compound; symmetry; system; theory; remark; smallest-magnitude principal component of A(²⁷Al) [MHz]; intermediate-magnitude principal value of the ²⁷Al hyperfine tensor [MHz]; principal ²⁷Al hyperfine coupling of largest magnitude [MHz]
2H-aluminum nitride; -; Hf atom occupying an Al lattice site (Hf_Al), charge -1, spin 1, about Cs symmetry, nucleus: Al with 4 N at 1.90 to 1.94 Å, 2.9 Å from the atom with the most spin, mean of 2 alike; HSE06; "the ground state is unsure; the isotropic part lacks core polarization"; 3.69; 3.99; 18.9
α-alumina; R-3c, No. 167; Si–Ca complex (Si_Al–Ca_Al), charge +2, spin 1, about C1 symmetry, nucleus: Al with 6 O at 1.80 to 2.20 Å, 2.2 Å from the atom with the most spin; HSE06; the isotropic part lacks core polarization; -11.0; -11.6; -12.0